Computed values

amorphous InGaZnO₄ with a low mass density of 5.24 g cm⁻³, O atom (neighbours Ga at 1.84 Å (which has 4 O), Zn at 1.85 Å (3 O), Zn at 1.90 Å (3 O); 2.82 Å from the defect) at an O vacancy (charge 0; the missing O was bonded to 1 In and 3 Zn; nearest metals Zn at 1.8 Å, In at 1.9 Å, Zn at 2.3 Å and Zn at 2.7 Å), convolved with a 1 eV broadening function, energies calibrated on the observed peak of ZnO by r2SCAN with a full core hole (remark: not checked against measurements; a learned potential made the glass) → maximum cross-section σ_max of the 1st of 4 O K-edge absorption peaks 1.10 Mb, O K-edge XAS intensity at the top of peak 2 of 4 (as a cross section) 0.54 Mb, O K-edge XANES intensity at the top of peak 3 of 4 (as a cross section) 0.53 Mb, photoabsorption cross-section σ at O K-edge peak 4 of 4 0.40 Mb
cubic Y₂O₃ (Ia-3), hafnium incorporated on the yttrium sublattice paired with fluorine incorporated on the oxygen sublattice, defect charge 0, Y site with CN = 6, host d(Y–O) = 2.25–2.33 Å by r2SCAN meta-GGA → atoms-in-molecules (AIM) charge of one oxygen atom 3.6 Å from the defect's center -1.45 e, atoms-in-molecules (AIM) charge of one yttrium atom 3.7 Å from the defect's center 2.23 e, atoms-in-molecules (AIM) charge of one oxygen atom 3.7 Å from the defect's center -1.45 e, atoms-in-molecules (AIM) charge of one oxygen atom 3.8 Å from the defect's center -1.45 e, atoms-in-molecules (AIM) charge of one oxygen atom 4.1 Å from the defect's center -1.44 e, atoms-in-molecules (AIM) charge of one yttrium atom 4.5 Å from the defect's center 2.23 e
In₂O₃(111) (bixbyite, Ia-3, clean surface), etch step *OH + *OH → *O + H2O(g) (H2O forming from OH and a neighbouring OH; once the site has reacted with 2 HBr), 1.78 nm² slab model by HSE06-D3(BJ)//r2SCAN+rVV10 (remark: the initial surface may have a lower form) → calculated gap between the highest occupied and lowest unoccupied levels of the thin slab before reaction, including surface states 2.40 eV, slab valence band maximum (VBM) including surface states, relative to vacuum, before reaction -7.18 eV, energy of the lowest unoccupied state of the initial slab, referenced to vacuum -4.78 eV
amorphous SiO₂ with 1.4 free OH groups per nm², one impact of a neutral 5 eV O atom, perpendicular impact, aimed 0.34 Å laterally from an O atom 0.6 Å beneath the top and 1.46 Å from a Si atom 1.2 Å beneath the top, 0 K slab, at the instant of greatest force on the projectile by r2SCAN meta-GGA (remark: not checked against measurements; one trajectory, not a mean; a learned potential made the glass) → relative potential energy (reference: substrate at rest, projectile far from the surface) 1.83 eV